r2SCAN+rVV10 run on single Al atom adsorbed on Ru(0001) with a monolayer of H in the fcc hollow sites (remark: this method missed its lab check on barriers) finished: minimum activation energy for surface diffusion by hopping = 0.375 eV
RPBE run on a single Ru adatom on W(100) (remark: the same calculation in r2SCAN+rVV10 missed its lab check on barriers) finished: minimum activation energy for surface diffusion by hopping = 1.291 eV, hopping diffusion barrier along the second easiest direction = 1.411 eV, energy barrier for the exchange mechanism with a surface atom = 1.726 eV
PBEsol run on homoepitaxial Cu adatom on Cu(100) under 3% biaxial tensile strain (remark: not checked against measurements) finished: minimum activation energy for surface diffusion by hopping = 0.695 eV, energy barrier for the exchange mechanism with a surface atom = 0.613 eV
rev-vdW-DF2 run on titanium adatom on graphene (remark: the same calculation in r2SCAN+rVV10 missed its lab check on barriers) finished: minimum activation energy for surface diffusion by hopping = 0.485 eV
r2SCAN+rVV10 run on a single Ag adatom on Ag(111) (remark: this method missed its lab check on barriers) finished: minimum activation energy for surface diffusion by hopping = 0.061 eV
PBEsol run on single Pt adatom on the Ir(111) surface (remark: the same calculation in r2SCAN+rVV10 missed its lab check on barriers) finished: minimum activation energy for surface diffusion by hopping = 0.270 eV
PBEsol run on one Mo ad-atom on Mo(110) covered by 1.0 ML of pseudomorphic Nb (remark: not checked against measurements; the added element's arrangement is assumed) finished: minimum activation energy for surface diffusion by hopping = 0.343 eV
r2SCAN+rVV10 run on individual Mo atom on an uncovered InP(110) substrate (remark: this method missed its lab check on barriers; the adatom is metastable, as it's lower once it enters or rearranges the surface; it may sink or react before it hops; it lies within the top layers, so is no ordinary adatom; functionals disagree on its spin) finished: minimum activation energy for surface diffusion by hopping = 0.472 eV, hopping diffusion barrier along the second easiest direction = 1.322 eV
rev-vdW-DF2 run on a single Ir adatom on bare RuAl(110) (remark: the same calculation in r2SCAN+rVV10 missed its lab check on barriers) finished: minimum activation energy for surface diffusion by hopping = 0.671 eV
rev-vdW-DF2 run on individual As atom on an uncovered InAs(110) substrate (remark: the same calculation in r2SCAN+rVV10 missed its lab check on barriers; probably depends on the cell's size) finished: minimum activation energy for surface diffusion by hopping = 0.633 eV
r2SCAN+rVV10 run on isolated Cu adatom on Co(0001) covered with 0.25 ML of C (remark: not checked against measurements; the added element's arrangement is assumed) finished: minimum activation energy for surface diffusion by hopping = 0.685 eV
PBEsol run on Si/1T-HfS2 monolayer (single adatom) (remark: the same calculation in r2SCAN+rVV10 missed its lab check on barriers) finished: minimum activation energy for surface diffusion by hopping = 0.583 eV